When Fe3CoNi (Cmcm) is calculated with PBEsol+DMFT, the largest lasting moment of a d shell in the paramagnet is 2.013 μB and the largest instantaneous moment of a d shell is 2.456 μB.
We ran PBEsol+DMFT on W3V (Fm-3m) and found that its largest lasting moment of a d shell in the paramagnet is 0.090 μB, its largest instantaneous moment of a d shell is 1.784 μB and its mass enhancement of the quasiparticles is 1.062.